{"compound": "Ag₂Pb₂BrCl₅", "space_group": "Cm", "method": "DFT-HSE06", "remark": "doubtful", "hole effective mass (harmonic mean over directions) [mₑ]": 1.233}